Simulation summary

BaSr<sub>2</sub>RuSb<sub>2</sub>O<sub>6</sub> [P3m1], (0001) plane strained biaxially by +1% by OFR2 => D(E) averaged from about 0.4 eV below to about 0.4 eV above E<sub>F</sub> 0.342 states/eV per atom
V5In4 [I4/mmm] by DFT-r2SCAN => V/N 17 Å³ per atom